With transition-state theory on r2SCAN+rVV10, we obtain for the reaction O-H* + HfCl4 → O-HfCl3* + HCl at a full inhibitor layer of 2,2,6,6-tetramethyl-3,5-heptanedione (enol) (bound by Hthd + OH* → C11H19O2* + H2O; 1.4 per nm²), less one molecule per cell, on amorphous SiO2 with 4.1 OH/nm² (A = 1.45 nm², P = 10 Pa) (remark: not checked against measurements; one patch of a glass that a learned potential made; the slab has a lower form; with estimated vibrations) a log10 of the net turnover frequency in s⁻¹ at 150 °C, neglecting competing reactions of 4.2, a log10 of the net turnover frequency in s⁻¹ at 250 °C, neglecting competing reactions of 4.1 and a log10 of the net turnover frequency in s⁻¹ at 350 °C, neglecting competing reactions of 4.1. With transition-state theory on rev-vdW-DF2//r2SCAN+rVV10, we obtain for the reaction [C6H5S]* + Hf(NMe2)4 → NMe2* + [C6H5S]Hf(NMe2)3 (Hf(NMe2)4 = tetrakis(dimethylamido)hafnium) at a full inhibitor layer of benzenethiol (bound by PhSH + OH* → C6H5S* + H2O; 4.2 per nm²) on amorphous HfO2 with 6.7 OH/nm² (A = 1.19 nm², P = 10 Pa) (remark: not checked against measurements; from a constrained structure, not a true saddle; one patch of a glass that a learned potential made; with estimated vibrations) a log10 of the net turnover frequency in s⁻¹ at 150 °C, neglecting competing reactions of -31.4, a log10 of the net turnover frequency in s⁻¹ at 250 °C, neglecting competing reactions of -26.9 and a log10 of the net turnover frequency in s⁻¹ at 350 °C, neglecting competing reactions of -23.8. With transition-state theory on r2SCAN+rVV10, we obtain for the reaction OH* + benzotriazole → C6H4N3* + H2O on amorphous Al2O3 with 7.2 OH/nm² (A = 1.11 nm², P = 10 Pa) (remark: this method missed its lab check on sticking probabilities; a higher saddle may lie on the way; includes a surface proton's move; one patch of a glass that a learned potential made; other bonds change too; the slab has a lower form) a log10 of the net turnover frequency in s⁻¹ at 150 °C, neglecting competing reactions of 2.0, a log10 of the net turnover frequency in s⁻¹ at 250 °C, neglecting competing reactions of 4.1, a log10 of the net turnover frequency in s⁻¹ at 350 °C, neglecting competing reactions of 4.0 and a log10 of the net turnover frequency in s⁻¹ at 450 °C, neglecting competing reactions of 3.8. Calculations on the reaction HfCpCl3 → C5H4Cl3Hf* + H* (by C-H scission; HfCpCl3 = trichloro(cyclopentadienyl)hafnium) at a full inhibitor layer of aniline (bound by aniline → C6H6N* + ½ H2; 2.0 per nm²) on clean W(110) (A = 1.48 nm², P = 10 Pa) with transition-state theory on rev-vdW-DF2//r2SCAN+rVV10 (remark: not checked against measurements; assumes that the H is carried off; with estimated vibrations) yield a log10 of the net turnover frequency in s⁻¹ at 150 °C, neglecting competing reactions of 2.2, a log10 of the net turnover frequency in s⁻¹ at 250 °C, neglecting competing reactions of 1.4 and a log10 of the net turnover frequency in s⁻¹ at 350 °C, neglecting competing reactions of 1.0. With transition-state theory on rev-vdW-DF2//r2SCAN+rVV10, we obtain for the reaction Mo(CO)6 → Mo(CO)5* + CO* at a full inhibitor layer of trimethylamine (bound by NMe3 → C3H8N* + ½ H2; 3.3 per nm²), less one molecule per cell, on clean Mo(110) (A = 1.54 nm², P = 10 Pa) (remark: not checked against measurements; from a constrained structure, not a true saddle; the inhibitors move aside, over an unknown barrier; with estimated vibrations) a log10 of the net turnover frequency in s⁻¹ at 150 °C, neglecting competing reactions of 4.2, a log10 of the net turnover frequency in s⁻¹ at 250 °C, neglecting competing reactions of 4.2 and a log10 of the net turnover frequency in s⁻¹ at 350 °C, neglecting competing reactions of 4.1. Calculations on the reaction TiCl4 → TiCl3* + Cl* at a full inhibitor layer of (dimethylamino)trimethylsilane (bound by SiMe3(NMe2) → SiC5H14N* + ½ H2; 1.9 per nm²), less one molecule per cell, on clean Ru(0001) (A = 1.57 nm², P = 10 Pa) with transition-state theory on rev-vdW-DF2//r2SCAN+rVV10 (remark: not checked against measurements; an unconfirmed saddle; the product can fall back, so it assumes a further step that takes 1 s; with estimated vibrations) yield a log10 of the net turnover frequency in s⁻¹ at 150 °C, neglecting competing reactions of -5.1, a log10 of the net turnover frequency in s⁻¹ at 250 °C, neglecting competing reactions of -3.9 and a log10 of the net turnover frequency in s⁻¹ at 350 °C, neglecting competing reactions of -3.1.